Calculated properties

cubic MgZr3N4 (Pm-3m), element: Mg | r²SCAN, harmonic | r2SCAN rms vibrational amplitude of Mg per Cartesian direction at 298 K 0.068 angstrom